Calculated properties

rubidium lithium aluminum hydride (Rb2LiAlH6) (Fm-3m, No. 225), (110) facet, 11.3 Å film by r²SCAN => IP 4.48 eV
Na2Li2PbSb2 (R-3m), (10-11) surface, 8.4 Å film by TASK => IP 3.59 eV
beryllium zinc sulfide (BeZn3S4) (I-42m, No. 121), (100) facet, 7.8 Å film by LDA => IP 6.42 eV
InGa2B2P5 (R3m), (11-20) surface, 3.6 Å film by r²SCAN+D3(BJ)-ATM => IP 5.76 eV
TaOI2, sheet by HLE16 => IP 6.57 eV
CdHg2Te3 (Cc), (010) surface, 20.7 Å film by r²SCAN => IP 5.13 eV
Ra2MgF6 (I4/mmm), (100) surface, 6.1 Å film by GGA-PBEsol => IP 7.42 eV
strontium iron tantalum oxide (Sr2FeTaO6), (010) film, about 11 Å thick, with S for the outermost O by HISS (remark: doubtful: the result may owe much to the strain of another method's geometry) => IP 7.34 eV